Simulation summary

| compound | space group | theory | remark | K/G | longitudinal wave velocity [km/s] | transverse wave speed cT [km/s] | Debye sound velocity vD [km/s] | θ_Debye [K] | glass limit of κ_lat [W/m·K] |
|---|---|---|---|---|---|---|---|---|---|
| BaZnO2 | Cmcm | r2SCAN | - | 2.07 | 5.13 | 2.78 | 3.11 | 371 | 0.96 |
| orthorhombic YPt5Ga2 | Immm | r2SCAN | metallic, and in good metals electrons carry most of the heat | 3.25 | 4.14 | 1.93 | 2.18 | 252 | 0.67 |
| Cr3Rh5 | Amm2 | r2SCAN | metallic, and in good metals electrons carry most of the heat | 1.88 | 5.88 | 3.28 | 3.65 | 456 | 1.2 |
| monoclinic La2Ti4O11 | C2/c | r2SCAN | - | 2.40 | 6.71 | 3.47 | 3.89 | 497 | 1.4 |